We ran r2SCAN meta-GGA on Ag substituting for Ir at an intrinsic stacking fault (ISF) on (111) in iridium (space group Fm-3m) (remark: this method missed its lab check) and found that its Δγ per 1% of sites (dilute random solution estimate) is -13.7 mJ/m².

When lithium at a substitutional copper site at the extrinsic stacking fault on the (111) plane in copper (space group Fm-3m) is calculated with r2SCAN meta-GGA (remark: this method missed its lab check), the Δγ per 1% of sites (dilute random solution estimate) is -1.2 mJ/m².

When Fe substituting for Ag at the (111) coherent twin boundary in metallic silver (space group Fm-3m) is calculated with r2SCAN meta-GGA (remark: this method missed its lab check; an electronic state is unsure), the Δγ per 1% of sites (dilute random solution estimate) is 0.7 mJ/m².

We ran r2SCAN meta-GGA on substitutional Be solute on the Ru site at the (0001) deformation fault (I2) in elemental ruthenium (space group P63/mmc) (remark: this method missed its lab check) and found that its Δγ per 1% of sites (dilute random solution estimate) is -14.4 mJ/m².